{"formula": "LiMg2Si4N7", "sg": "P21", "xc": "r2SCAN, harmonic", "lowest optical phonon at Γ (negative if imaginary) by r2SCAN [cm⁻¹]": 183, "highest phonon at Γ without the LO shift by r2SCAN [cm⁻¹]": 1054, "lowest phonon among the waves that double the cell (negative if imaginary) by r2SCAN [cm⁻¹]": 95, "most imaginary phonon (negative, or 0 if there is none) by r2SCAN [cm⁻¹]": 0, "top of the phonon spectrum by r2SCAN [cm⁻¹]": 1125, "mean phonon frequency by r2SCAN [cm⁻¹]": 550}
{"formula": "CuNiSc₂", "sg": "Pm3̄m", "xc": "r2SCAN, harmonic", "lowest optical phonon at Γ (negative if imaginary) by r2SCAN [cm⁻¹]": 55, "highest phonon at Γ without the LO shift by r2SCAN [cm⁻¹]": 268, "lowest phonon among the waves that double the cell (negative if imaginary) by r2SCAN [cm⁻¹]": 61, "most imaginary phonon (negative, or 0 if there is none) by r2SCAN [cm⁻¹]": 0, "top of the phonon spectrum by r2SCAN [cm⁻¹]": 268, "mean phonon frequency by r2SCAN [cm⁻¹]": 151}